First-principles data

- O vacancy complexed with NH near the o-Hf0.5Zr0.5O2(100)/a-SiO2 heterointerface, 0.3 Å into the orthorhombic Hf0.5Zr0.5O2 from interface 1: HISS (remark: one site in one model; the passivant doesn't stay bonded at the defect; includes a wider rearrangement of the stack; its depth differs with its charge; the same calculation in HSE06 missed its lab check) (+6/+5) charge transition level above the VBM of orthorhombic Hf0.5Zr0.5O2 0.75 eV
- O vacancy with 2 N in place of 2 O beside it near the interface of orthorhombic Hf0.5Zr0.5O2(100) on amorphous Al2O3, 0.0 Å into the amorphous Al2O3 from interface 1: r2SCAN (remark: one site in one model; involves a charge at which two N have bonded as N2 or its anion; includes a wider rearrangement of the stack; the same calculation in HSE06 missed its lab check) (+4/+2) charge transition level above the VBM of orthorhombic Hf0.5Zr0.5O2 1.53 eV